At the DFT (r2SCAN) level, the (10-11) surface plane of BaCaBiBr (R-3m) (13.5 Å thick film) shows an E_vac − E_VBM of 3.72 eV.

According to DFT-PBEsol, the (010) surface of Y2CrMnO6 (P21/c) (5.6 Å film) (remark: not the ground state) has an E_vac − E_VBM of 4.08 eV.

At the DFT (r2SCAN) level, the (010) surface of InAl4P2As3 (Cm) (6.0 Å film) shows an E_vac − E_VBM of 5.64 eV.

According to DFT (r2SCAN), the (001) surface plane of scheelite-type scandium vanadate (5.3 Å thick film) has an E_vac − E_VBM of 8.18 eV.

According to rev-vdW-DF2, the (11-20) surface of YSiO (R-3m) (7.5 Å film) has an E_vac − E_VBM of 3.82 eV.

According to DFT (r2SCAN), a sulfur atom occupying an iodine lattice site in a sheet of strontium hydride iodide (sublattice concentration 1/8) (remark: doubtful) has an E_vac − E_VBM of 6.77 eV.

At the DFT-PBEsol level, the (010) surface plane of BaSn2Te3 (P-1) (20.9 Å thick film) shows an E_vac − E_VBM of 5.20 eV.

At the WC level, the (101) surface plane of scheelite-type lutetium orthovanadate (I41/a) (9.0 Å thick film) shows an E_vac − E_VBM of 5.98 eV.

At the DFT (LDA) level, the (010) surface plane of MgBe2Se3 (Cc) (17.3 Å thick film) shows an E_vac − E_VBM of 5.97 eV.

According to HSEsol, the (010) surface plane of In2Ga2BAs5 (Cm) (5.9 Å thick film) has an E_vac − E_VBM of 5.41 eV.

At the DFT-PBEsol level, the (100) surface of Al2BP2As (I-4m2) (7.3 Å film) shows an E_vac − E_VBM of 4.85 eV.

At the hybrid DFT (HSE06) level, the (110) surface plane of InGeI3 (Cmcm) (8.3 Å thick film) shows an E_vac − E_VBM of 6.04 eV.

According to vdW-DF-cx, the (11-20) surface of LaSF (P-6m2) (16.4 Å film) has an E_vac − E_VBM of 5.19 eV.

According to DFT (r2SCAN), the (010) surface plane of scotlandite (lead sulfite) (8.0 Å thick film) has an E_vac − E_VBM of 6.21 eV.

At the HLE16 level, the (11-20) surface of Li3CuCl4 (R3m) (9.5 Å film) shows an E_vac − E_VBM of 7.00 eV.

At the rev-vdW-DF2 level, an isolated sheet of CdMn2Br6 (C2/m) (thickness of 2 layers) shows an E_vac − E_VBM of 6.17 eV.

According to DFT (LDA), the (100) surface plane of Zn3SSeTe (Imm2) (4.0 Å thick film) has an E_vac − E_VBM of 5.47 eV.

At the DFT (LDA) level, the (110) surface of GeSi3 (I-42d) (15.5 Å film, hydrogen-capped) shows an E_vac − E_VBM of 4.63 eV.

According to rev-vdW-DF2, an isolated sheet of NaCN4H3O (Pmma) (thickness of 2 layers) has an E_vac − E_VBM of 6.84 eV.

At the hybrid DFT (HSE06) level, the (001) surface plane of Ba2VO4 (I4/mmm) (6.6 Å thick film) (remark: doubtful: this k-mesh is coarse for a metal) shows an E_vac − E_VBM of 2.64 eV.

According to DFT (r2SCAN), the (100) surface of BaLaS2F (P4/nmm) (6.3 Å film) has an E_vac − E_VBM of 4.22 eV.

According to DFT (r2SCAN), the (110) surface plane of AcOH (F-43m) (6.2 Å thick film) has an E_vac − E_VBM of 4.16 eV.

According to DFT (LDA), an isolated sheet of SnGeTe2 (R3m) (1L) (remark: doubtful) has an E_vac − E_VBM of 5.02 eV.

According to optB88-vdW, the (10-11) surface plane of BaCa2P2 (P-3m1) (7.2 Å thick film) has an E_vac − E_VBM of 3.49 eV.